We ran r2SCAN+rVV10 + SOC on Si_Mo point defect in suspended monolayer 2H-MoTe2 (remark: such values missed their lab check) and found that its (+1/+2) double donor level above the valence band is -0.67 eV, its (+1/+2) double donor level below the conduction band is 1.71 eV, its (+2/+1) charge transition level relative to the vacuum level is -5.61 eV, its (0/+1) donor level above the valence band is -0.09 eV, its donor ionization energy (0/+1) is 1.13 eV and its (+1/0) charge transition level relative to the vacuum level is -5.03 eV. We ran RPBE on the Si-terminated fluorite CoSi2(111)/O/Si-terminated fluorite CoSi2(111) junction with 3.3 O atoms/nm² (layers listed bottom to top, parallel close-packed rows, the two electrodes aligned) (remark: the same calculation in r2SCAN missed its lab check; an idealized interface; a lower structure may exist) and found that its lowest work of separation over all cuts is 2.07 J/m2. We ran BEEF-vdW on rescaled rev-vdW-DF2 geometries on one gallium atom incorporated on the cobalt sublattice of CoSi at 0.1 Å below the Co/Si-terminated (100) face (remark: the same calculation in rev-vdW-DF2 missed its lab check on pure metals; the clean slab may be magnetic) and found that its formation energy of substitutional Ga on the Co site relative to GaH3(g) − 3/2 H2(g) and ferromagnetic Co(s) is -1.00 eV. When the phosphorus self-interstitial in InP (ground-state structure at each charge state q) is calculated with HSE06 (remark: a charge isn't stable at this strain), the hydrostatic strain-induced shift in formation energy for charge state q = -1 at ΔV/V = +1.5%, with E_F at the valence band maximum is -148 meV.